DFT results

Formula & Space group & System & Functional & Remark & Result \\
\hline
MoWTe$_{2}$Se$_{2}$ & No. 156 & (1,1) superlattice & LDA & - & ΔH$_{f}$ -0.40 eV/atom \\
Ti2TaNbCu4 & P4/mmm & - & WC & doubtful: it includes the strain energy of another functional's geometry & ΔH$_{f}$ 0.07 eV/atom \\
InGaSe$_{2}$ & - & nanosheet & HSEsol & - & computed band gap E$_{g}$ 2.36 eV \\
niobium disulfide & - & nanosheet, double layer, 180° relative rotation, S facing a hollow of the other layer & PBE & - & D(E) averaged from about 0.2 eV below to about 0.2 eV above E$_{F}$ 0.821 states/eV per atom \\
ScSbSe2Te & - & sheet & revTPSS & doubtful: it includes the strain energy of another functional's geometry & ΔH$_{f}$ -0.83 eV/atom \\
Cd$_{2}$SSe & No. 156 & - & MACE-MPA-0 (machine-learned potential) & - & ΔH$_{f}$ -0.64 eV/atom \\
HfTiV$_{2}$C$_{2}$N$_{2}$ & No. 123 & (1,1) superlattice & SCAN & doubtful: it includes the strain energy of another functional's geometry & ΔH$_{f}$ -1.08 eV/atom \\
WSSe & - & nanosheet, parallel-stacked bilayer with Se in the hollow position & vdW-DF & doubtful & ionization energy 5.92 eV \\
Co4Mn2TiSb & P4/mmm & 1 + 1 superlattice & PW91 & - & net spin moment 1.37 μ_B/atom \\
TiGaAl$_{2}$As$_{4}$ & No. 115 & - & PBE & - & density 4.079 g/cm3; average nearest-neighbor distance ⟨d$_{NN}$⟩ 2.492 Å; unit-cell parameter a 4.050 Å; unit-cell edge length c 11.70 Å; avg. distance from As to its 4 NNs 2.498 Å \\
BAlSbAs & Pc & 2 + 2 superlattice & PET-OMat-S (machine-learned potential) & - & bulk elastic modulus 68 GPa \\
MnFeCo & No. 107 & - & MEAM (force field) & - & single-crystal elastic constant C44 75.75 GPa; maximum phonon frequency at Γ (simulation cell) 246.7 cm-1 \\
NbWAl10 & P321 & 2 + 2 superlattice & PBEsol & - & density 4.845 g/cm3; average nearest-neighbor distance ⟨d$_{NN}$⟩ 2.759 Å; unit-cell parameter a 4.922 Å; unit-cell edge length c 17.86 Å; avg. distance from W to its 12 NNs 2.793 Å; avg. distance from Nb to its 12 NNs 2.816 Å \\
CrFeN$_{2}$ & No. 156 & - & r2SCAN & - & computed band gap E$_{g}$ 0.00 eV \\
In$_{4}$AlGaAs$_{4}$Sb$_{2}$ & No. 156 & (1,1) superlattice & PET-MAD-S 1.6 (machine-learned potential) & - & single-crystal elastic constant C44 22.44 GPa; Poisson's ratio (Hill) 0.292; estimated Vickers hardness (empirical correlation) 3.871 GPa; aggregate compressional wave velocity V$_{P}$ 4.053 km s⁻¹; v$_{t}$ (polycrystal) 2.198 km s⁻¹; Debye characteristic temperature from elastic data 238.6 K \\
HfZrCN & No. 156 & (1,1) superlattice & MACE-MPA-0 (machine-learned potential) & - & Debye characteristic temperature from elastic data 526.8 K \\
Li$_{2}$TaNbN$_{2}$Cl$_{2}$ & No. 187 & (3,3) superlattice & PBEsol & - & D(E) averaged from about 0.4 eV below to about 0.4 eV above E$_{F}$ 0.414 states/eV per atom \\
Th$_{2}$Sn$_{3}$Bi$_{3}$ & No. 166 & (2,2) superlattice & PBEsol & - & volume 27.6 Å3/atom \\
PdPtGeSi & No. 6 & (2,2) superlattice & r2SCAN & - & D(E) averaged from about 0.4 eV below to about 0.4 eV above E$_{F}$ 0.250 states/eV per atom \\
CsNaAu$_{2}$ & No. 123 & - & LDA & - & volume 25.8 Å3/atom \\
gallium(II) sulfide & - & nanosheet, bilayer, 0° twist, S atop S & MS2 & - & electron affinity χ 3.85 eV \\
Sc$_{2}$AlN$_{3}$ & No. 139 & - & SCAN & doubtful: it includes the strain energy of another functional's geometry & ΔH$_{f}$ -1.84 eV/atom \\
KNaLi$_{2}$Te$_{2}$ & No. 51 & (1,1) superlattice & PBEsol & - & ΔH$_{f}$ -1.01 eV/atom \\
NbOS & - & nanosheet, parallel-stacked bilayer with O in the hollow position & PBE+D3(BJ) & doubtful & work function Φ 5.99 eV \\